the reaction SiHN(C(CH3)(NCH3))(CH3)* → Me-amd* + SiH* on Ru(10-11), Me-amd: N,N'-dimethylacetamidinate by r²SCAN+rVV10//rev-vdW-DF2 (remark: not checked against measurements) -> ΔE$_{r}$ (each adsorbed species calculated separately) -0.63 eV